DFT results

We ran CAM-B3LYP on Hg2SnSiP4 in Fmm2 (remark: doubtful: it includes the strain energy of another functional's geometry) and found that its energy per atom referenced to the I-4 atomic arrangement is 51.96 meV atom⁻¹.